Computed values

We ran AM05 on BiTl2FeO6 (P1, no. 1) (all spins aligned parallel) and found that its magnetic moment per atom is 0.5 μ_B/atom.

When Ba3ScFe2O9 (P-3m1, no. 164) is calculated with r²SCAN, the magnetic moment per atom is 0.5 μ_B/atom.

We ran vdW-DF2 on Rb2NaFeBr6 (Fm-3m, no. 225) (remark: not the ground state) and found that its magnetic moment per atom is 0.5 μ_B/atom.

We ran GGA-PBEsol on ScNi2Cd (Fm-3m, no. 225) (in the ScPd2Cd lattice) and found that its magnetic moment per atom is 0.0 μ_B/atom.